DFT results

## polar Pca2_1 Hf₀.₅Zr₀.₅O₂(001) slab between the (110) faces of two molybdenum electrodes shorted together, 8 cation planes thick, ordered alloy, bcc Mo strained to fit the film, abrupt single-domain model, polarization counted from cubic fluorite, with Ta in place of all the outermost cations and 1/2 O added for each outermost cation at its top interface, polarized toward the top interface
r²SCAN+rVV10 results
remark: the same calculation in HSE06 missed its lab check
conduction-band offset from the electrode Fermi level (P away from the interface): 1.64 eV
Φn (P pointing toward the interface): 1.24 eV
Schottky barrier for holes ΦBp (P away from the contact): 2.97 eV
hole barrier height for polarization directed toward the interface: 3.37 eV

## polar Pca2_1 Hf₀.₅Zr₀.₅O₂(001) slab between the (110) faces of two tungsten electrodes shorted together, 8 cation planes thick, ordered alloy, bcc W strained to fit the film, abrupt single-domain model, polarization counted from cubic fluorite, with 1/2 O removed for each outermost cation at its top interface, polarized away from the top interface
r²SCAN+rVV10 results
remark: the same calculation in HSE06 missed its lab check
conduction-band offset from the electrode Fermi level (P away from the interface): 1.62 eV
Φn (P pointing toward the interface): 1.92 eV
Schottky barrier for holes ΦBp (P away from the contact): 3.00 eV
hole barrier height for polarization directed toward the interface: 2.70 eV